Calculated properties

VCr8 in I4/mmm, (110) surface plane
functional: r2SCAN
surface energy: 2.76 J/m^2

NaCd4P3 in R-3m, (10-17) surface plane
functional: r2SCAN+rVV10
surface energy: 0.64 J/m^2